Computed values

Task: estimate the r²SCAN+rVV10 result for the band of the rock of SiH3 bonded to O (2 modes per cell) at the reacting site before the step O-H* + O-SiH3* → (O)2SiH2* + H2 (earlier: SiH3(NiPr2) binds at O-H and loses NiPr2 as HNiPr2) on amorphous SiO$_{2}$ surface model (OH coverage = 4.1 nm⁻²) (1.5 nm² cell) (remark: not checked against measurements; one small patch, and a learned potential made the glass; less sure, as it couples to atoms that were held).
Answer: IR band intensity per simulation cell (electric field along the surface normal) 40 km/mol

Q: What does RPBE//r²SCAN+rVV10 give for the etch step *MoO + *O → MoO2(g) (the Mo is an adatom, and takes O from the terrace) on Mo(110) with a terrace O coverage of 0.9 nm⁻² (1.12 nm² cell) (remark: not checked against measurements; its electronic state is in doubt; other bonds change too; the open-shell product is less sure)?
A: The energy change of reaction through to fully separated products is 4.82 eV and the ΔE$_{des}$ of the gaseous product is 4.73 eV.

Q: What does ωB97X-D3(BJ) give for gaseous IrI2 (name: iridium diiodide)?
A: The vibrational wavenumber in the harmonic approximation (mode 1 out of 4, lowest first) is 31 cm⁻¹, the vibrational wavenumber in the harmonic approximation (mode 2 out of 4, lowest first) is 32 cm⁻¹, the vibrational wavenumber in the harmonic approximation (mode 3 out of 4, lowest first) is 191 cm⁻¹ and the vibrational wavenumber in the harmonic approximation (mode 4 out of 4, lowest first) is 261 cm⁻¹.

Task: estimate the HSE06 result for the carbon-carbon pair ($\mathrm{C_{O}}$–$\mathrm{C_{O}}$) in monoclinic Ga$_{2}$O$_{3}$ (charge -1, spin 1/2, on the O site with 3 Ga at a mean 1.87 Å and the O site with 3 Ga at a mean 1.87 Å, about C2h symmetry, nucleus: O with 4 Ga at 1.86 to 2.25 Å, 2.8 Å from the atom with the most spin, mean of 4 alike).
Answer: ¹⁷O A$_{iso}$ 1.68 MHz, ¹⁷O dipolar hyperfine coupling T (A∥ = a$_{iso}$ + 2T) -1.33 MHz, ¹⁷O nuclear quadrupole coupling e²Qq/h 3.23 MHz, quadrupolar asymmetry parameter η$_{Q}$ 0.45, local spin population from Voronoi analysis 0.006 electrons and local p-channel spin population (PAW-sphere projection) 0.005 electrons

Task: estimate the HSE06 on r²SCAN geometries result for an O atom (bonded to 1 In and 3 Zn; 3.13 Å from the defect) at an O vacancy holding two H (charge 0; as two H on metals; the missing O was bonded to 1 In, 1 Ga and 1 Zn; nearest metals Ga at 2.2 Å, Zn at 2.2 Å, In at 2.3 Å, Zn at 3.3 Å and Zn at 3.5 Å) in amorphous multicomponent oxide with In, Ga and Zn cations in a mole ratio of 1:3:6 (remark: such values missed their lab check; a learned potential made the glass).
Answer: oxygen-17 quadrupolar coupling C_Q -2.21 MHz

Task: estimate the HSE06 result for C on O's site in monoclinic ZrO2 (P21/c) (charge +1, spin 1/2, on the O site with 3 Zr at a mean 2.09 Å, about C1 symmetry, nucleus: O with 4 Zr at 2.12 to 2.30 Å, 2.6 Å from the atom with the most spin) (remark: this charge is never the stable one).
Answer: ¹⁷O principal hyperfine coupling constant (smallest in magnitude) -5.95 MHz, ¹⁷O principal hyperfine coupling constant (middle by magnitude) -6.05 MHz, principal component of A(¹⁷O) with the largest absolute value -15.4 MHz and core-polarization contribution to the ¹⁷O isotropic hyperfine coupling constant 2.07 MHz

Q: What does RPBE//rev-vdW-DF2 give for H$_{2}$O* dissociation to OH* + H* at the (10-11) surface of ruthenium (remark: not checked against measurements)?
A: The ΔE of reaction with adsorbates at infinite separation is -0.52 eV.

Task: estimate the B2GP-PLYP-D3(BJ)//ωB97X-D3(BJ) result for dissociative electron attachment to gas-phase Mo(C$_{6}$H$_{6}$)$_{2}$ producing Mo(C$_{6}$H$_{6}$)⁻ and C$_{6}$H$_{6}$ (remark: not checked against measurements).
Answer: 0 K thermochemical threshold energy 3.22 eV

Q: What does HSE06 on r²SCAN geometries give for an O atom (bonded to 4 In; 3.49 Å from the defect) (the higher in coupling of 2 such) at interstitial H (charge +1; as a hydroxyl; nearest metals In at 2.4 Å, In at 2.4 Å, In at 2.8 Å, In at 2.9 Å and In at 3.3 Å) in non-crystalline In$_{2}$O$_{3}$ (remark: such values missed their lab check; a learned potential made the glass)?
A: The oxygen-17 quadrupolar coupling C_Q is -2.46 MHz.

Task: estimate the rev-vdW-DF2 result for the band of the antisymmetric Hf-F stretch of F bonded to three Hf (mixed with the Hf-F stretch of F bonded to two Hf; 3 modes per cell) on fluorinated monoclinic HfO2(-111), with 18.3 F per nm² (1.3 nm² cell) (remark: not checked against measurements).
Answer: IR band intensity per simulation cell (electric field along the surface normal) 4.7 km/mol

Task: estimate the HSE06 ΔSCF on r²SCAN+rVV10 geometries result for a Ta atom (bonded to H and 5 Cl) of intact adsorbed TaCl5 on Si(100)-(2×1) with the dangling bond of every dimer atom saturated by one H (coverage 0.85 per nm²) (remark: its lab check passed, but had no case like this; its calibration, in a metal, may not carry over; less sure, as electrons probably drifted into a level that the hole pulls down; less sure for a transition metal in a compound).
Answer: Ta 4f7/2 BE (vs. E$_{vac}$ of the adsorbate-free surface, one-point calibration to experiment) 31.65 eV

Task: estimate the binary-encounter-Bethe (BEB) theory on Hartree-Fock orbitals with an ωB97M-V threshold result for gaseous WF3Cl3 (name: trichlorotrifluorotungsten) (remark: not checked against measurements; Hartree-Fock's electronic state may differ from DFT's).
Answer: electron-impact TICS at 12 eV 0.0173 Å², electron-impact TICS at 15 eV 0.661 Å², electron-impact TICS at 20 eV 3.15 Å², electron-impact TICS at 30 eV 7.82 Å², electron-impact TICS at 50 eV 12.4 Å² and electron-impact TICS at 70 eV 13.8 Å²